Compound; Space group; System; Method; Remark; Highest phonon wavenumber at q = 0 (without LO–TO splitting) [cm⁻¹]
LaRhAs; #109; -; hybrid DFT (HSE06); without LO-TO splitting; 246
NbRuBi; #216; -; DFT (r2SCAN); without LO-TO splitting; 209
KHfO3; #12; -; MACE-MPA-0 (machine-learned potential); without LO-TO splitting; 978
KPH2; Imm2; -; DFT-PBEsol; without LO-TO splitting; 2252
LaCoNiAs2; #119; -; DFT-PBEsol; without LO-TO splitting; 253
ZrMoZn4; #216; (111) plane strained biaxially by +1%, remaining dimensions unchanged; PET-OMat-S (machine-learned potential); without LO-TO splitting; 301
Sr4ZnIn; #123; -; PET-MAD-S 1.6 (machine-learned potential); without LO-TO splitting; 109
CdSn2I6; #12; -; r²SCAN+rVV10; without LO-TO splitting; 140